{"compound": "melt-quenched amorphous InGaZnO4 (quench rate 3 K/ps)", "system": "O atom (bonded to 2 In, 1 Ga and 1 Zn; 2.78 Å from the defect) at interstitial H (charge -1; as a hydroxyl; nearest metals In at 2.3 Å, Ga at 2.5 Å, In at 2.5 Å, Ga at 2.8 Å and Zn at 3.0 Å)", "method": "HSE06 on r²SCAN geometries", "remark": "such values missed their lab check; a learned potential made the glass; metals trap two of the electrons, and in HSE06 such forms are almost never as stable as charge +1", "¹⁷O NMR quadrupolar coupling parameter C_Q [MHz]": -1.72}
{"compound": "Cu (copper)", "space_group": "Fm-3m, No. 225", "system": "randomly placed Al atoms on Cu sites, N_defects/N_sites = 2.9/100", "method": "DFT (PBEsol)", "RMS atomic displacement from lattice sites [angstrom]": 0.02, "largest principal strain against the perfect crystal at equal volume (in any cell, uncertain by up to 2 points) [%]": 0.6}
{"compound": "[Fe(C2H4NO2)2(H2O)2]⁺ cation in water", "system": "octahedral, sextet, ligand bound by 2 amine N and 2 carboxyl O; ligand, in any protonation state: glycinate", "method": "ωB97M-V/SMD//B3LYP-D4 with no outer waters", "highest occupied MO energy [eV]": -10.081, "E_LUMO (possibly a diffuse state) [eV]": -1.351, "continuum solvation free energy ΔG_solv [kJ/mol]": -444.6, "total dipole moment (COM origin) [D]": 21.07}
{"compound": "ML InSe atop polar ML α-In2Se3", "system": "1×1/1×1 interface, polar sheet strained to commensurability, its P toward InSe, contact on its CN = 4 side", "method": "r²SCAN+rVV10", "remark": "not checked against measurements", "valence-band maximum (VBM) aligned to the vacuum above the slab (at a fraction 0.26 of the Γ→M line) [eV]": -5.306, "layer 1 character of the valence-band maximum (bottom layer = 1) [%]": 100, "layer 2 character of the valence-band maximum (bottom layer = 1) [%]": 0.00, "CBM energy at the Γ point referenced to the top-surface vacuum level [eV]": -4.401, "CBM weight on layer 1 from the bottom [%]": 39, "CBM weight on layer 2 from the bottom [%]": 61}
{"compound": "unsupported 8-cation-layer (101) slab cleaved from ferroelectric o-Hf0.5Zr0.5O2 (Pca21)", "system": "c-axis polarization, plane-by-plane Hf/Zr alternation, top and bottom each with 1 NH in place of O per 37 Å² cell", "method": "r²SCAN+rVV10", "remark": "not checked against measurements", "bulk-referenced out-of-plane strain between cation planes 1 and 2 (labeled from the face with positive bound polarization charge) [%]": -24.6, "bulk-referenced out-of-plane strain between cation planes 2 and 3 (labeled from the face with positive bound polarization charge) [%]": 11.6, "bulk-referenced out-of-plane strain between cation planes 3 and 4 (labeled from the face with positive bound polarization charge) [%]": -3.9, "bulk-referenced out-of-plane strain between cation planes 4 and 5 (labeled from the face with positive bound polarization charge) [%]": 1.7, "bulk-referenced out-of-plane strain between cation planes 5 and 6 (labeled from the face with positive bound polarization charge) [%]": 1.7, "bulk-referenced out-of-plane strain between cation planes 6 and 7 (labeled from the face with positive bound polarization charge) [%]": 5.0}
{"compound": "α-aluminium oxide", "system": "Ga_i, ground-state configuration along the migration path", "method": "HSE06 hybrid DFT", "remark": "a rival form or path lies close; not checked against measurements", "P_min (q = +3, EF at VBM), lowest principal value of the elastic dipole tensor Pij (P > 0 for expansion) [eV]": 9.1, "second-largest principal value of the elastic dipole tensor Pij at q = +3 with the Fermi level at the valence band edge (positive sign for expansion) [eV]": 11.0, "maximum eigenvalue of the elastic dipole tensor Pij for q = +3 and EF = E_VBM (positive = expansive) [eV]": 53.0}
{"compound": "electron-impact cracking of RuH(CO)4 gas to RuH(CO)3⁺ + CO + 2e⁻", "method": "B2GP-PLYP-D3(BJ)//ωB97X-D3(BJ)", "remark": "not checked against measurements", "minimum energy thermochemically required for the reaction at 0 K [eV]": 8.91}
{"compound": "gas-phase reaction AlH2(nPr) → AlH2 + nPr", "method": "a collision-limit estimate on CCSD(T)//PBE0-D3(BJ)", "remark": "not checked against measurements", "upper-bound log10 k(p→∞) at 200 °C, with k in s⁻¹": -17.0, "upper-bound log10 k(p→∞) at 300 °C, with k in s⁻¹": -10.8, "upper-bound log10 k(p→∞) at 400 °C, with k in s⁻¹": -6.5}
{"compound": "a-In–Ga–Zn–O with cation ratio In:Ga:Zn = 2:1:1", "system": "O atom (bonded to 2 In and 1 Ga at 1.84 to 2.16 Å), pristine, quenched model 2", "method": "HSE06 on r²SCAN geometries", "remark": "such values missed their lab check; a learned potential made the glass", "¹⁷O NMR quadrupolar coupling parameter C_Q [MHz]": 5.37}
{"compound": "the reaction N2* → 2 N* on Si-terminated NbSi2(10-12)", "method": "harmonic transition-state theory on r²SCAN+rVV10//rev-vdW-DF2", "remark": "the same calculation in rev-vdW-DF2 missed its lab check on barriers", "200 °C forward rate constant, log10(k/s⁻¹)": 4.9, "300 °C forward rate constant, log10(k/s⁻¹)": 6.0, "400 °C forward rate constant, log10(k/s⁻¹)": 6.8, "log10 γ at 300 °C, γ = reaction probability per gas-surface collision": -5.8}
{"compound": "WCl5/hydroxylated m-HfO2(-111), OH density 2.3 nm⁻² terminal and 2.3 nm⁻² bridging", "system": "0.76 intact molecules per nm²", "method": "r²SCAN+rVV10", "remark": "at best metastable, as a reacted form is lower in r2SCAN+rVV10; a bond of the surface opens", "adsorption-induced deformation energy of the surface [eV]": 3.84, "distortion energy of the adsorbate, E_dist,ads [eV]": 2.04, "ΔE_int of the deformed adsorbate and slab [eV]": -9.11, "nonlocal vdW term of the adsorption energy [eV]": -0.58, "zero-point energy change upon adsorption (ΔZPE) [eV]": 0.03, "highest normal-mode wavenumber of the adsorbate in the harmonic approximation [1/cm]": 389}
{"compound": "pyridine adsorbed on Si(100)-(2×1), with one OH and one H on each dimer, and every OH on the same side of the row", "system": "0.85 intact molecules per nm²", "method": "r²SCAN+rVV10", "sum of the net atomic Bader charges over the adsorbate [e]": 0.07, "adsorption-induced vacuum level shift [eV]": -0.51}